Calculated properties

According to r²SCAN, ScPd3Ge2 (space group C2/m) has a Sc 3d electron count per atom (filled states) of 1.7, an EF-referenced center of mass of the occupied Sc 3d partial DOS of -2.09 eV, a Pd 4d electron count per atom (filled states) of 9.3, an EF-referenced center of mass of the occupied Pd 4d partial DOS of -3.67 eV, a Ge 4s electron count per atom (filled states) of 1.4 and an EF-referenced center of mass of the occupied Ge 4s partial DOS of -9.25 eV.